First-principles data

formula, symmetry, case, method, remark, result
α-cristobalite SiO2(101) slab with single (Q3) silanols at a coverage of 4.9 nm⁻², -, "N atom (in C6H19HfInN3O2; bonded to 2 C, Hf and In) of the adsorbed product of the step In-O-H* + Hf(NMe2)4 → In-O-Hf(NMe2)3* + HNMe2 (earlier: InMe3 binds at O-H and loses Me as CH4, then H2O replaces the grafted group's Me with OH, releasing CH4 (twice)), coverage 0.61 × 10¹⁴ cm⁻²", HSE06 ΔSCF on r2SCAN+rVV10 geometries, "its lab check passed, but had no case like this; the product may have lower forms", "E_B(N 1s) (adsorbate-free surface E_vac = 0, calibrated to one experimental line) 404.53 eV"
the gas-phase ion-pair formation e⁻ + CCl2I2 → CCl2I⁺ + I⁻ + e⁻, -, -, B2GP-PLYP-D3(BJ)//ωB97X-D3(BJ), not checked against measurements, thermochemical threshold E_th(0 K) 6.46 eV
MoF6 adsorbed on the bare (111) facet of Rh, -, "adsorbed as the whole molecule, 1.01 per square nanometre", r2SCAN+rVV10, -, "deformation energy of the substrate 0.16 eV; adsorbate deformation energy 4.51 eV; adsorbate-surface interaction energy relative to the deformed fragments -6.11 eV; E_ads,nl (nonlocal dispersion part of the adsorption energy) -0.59 eV"
β-Si3N4, P63/m, "N on Si's site, net spin 0 μB at charge -3 and 1 μB at charge -4, in a metastable form at charge -3", HISS, a lower electronic state was found; one charge is never the lowest (negative U); the same atoms are lower as another defect; an unsure charge correction; one vibration describes it poorly; from an extrapolated curve; such values missed their lab check, "electron–phonon coupling strength (Huang–Rhys factor) in charge state -4, from the geometry of charge state -3 74"
"initially bare NiAl(110), after adsorbing 4.3 Br per nm²", -, "removal of one surface atom as NiBr2(g), 0.92 nm² cell", r2SCAN+rVV10, not checked against measurements; an upper bound, "E_removal (easiest site found, any ligands from the surface) 4.72 eV"
Ir3Ge7-type trimolybdenum heptaantimonide, -, DFT-r2SCAN optimised crystal structure, HSE06 + Boltzmann transport with a constant mean free path, the same calculation in r2SCAN missed its lab check, ordinary low-field Hall coefficient R_H at 295 K (negative for electrons) 0.597 ×10⁻¹⁰ m³/C
H-covered Si(111), -, "reaction AsH3(g) + H* → AsH2* + H2(g) (exchange with a surface group; the two bonds swap partners) at a surface Si atom, 1.15 nm² cell", transition-state theory on HSE06-D3(BJ)//r2SCAN+rVV10 with a CCSD(T) cluster correction, not checked against measurements, "log10 reaction rate (s⁻¹ per free site, from the gas, 1 Torr, 400 °C) -12.6; log10 reaction rate (s⁻¹ per free site, from the gas, 1 Torr, 600 °C) -8.9; log10 reaction rate (s⁻¹ per free site, from the gas, 1 Torr, 800 °C) -6.6; log10 reaction rate (s⁻¹ per free site, from the gas, 1 Torr, 1000 °C) -4.9"
Ta2N (tantalum heminitride), "P-3m1, no. 164", "random distribution of C on the N sublattice, 9% of N sites, equivalent to 3.0 per 100 total lattice sites", r2SCAN on PBEsol geometries, -, approximate Ta share of the projected DOS at the Fermi level 95 %; approximate N share of the projected DOS at the Fermi level 5 %; approximate C share of the projected DOS at the Fermi level 0.0 %